Computed values

| Crystal | Symmetry | Case | Theory | Result |
|---|---|---|---|---|
| ScNiP | Pnma | - | MACE-MPA-0 (machine-learned potential) | volume 14.0 Å³/atom |
| BaHfAs2 | R-3m | (11-20) surface, 10.0 Å film | PET-OMat-S (machine-learned potential) | surface energy 0.71 J/m2 |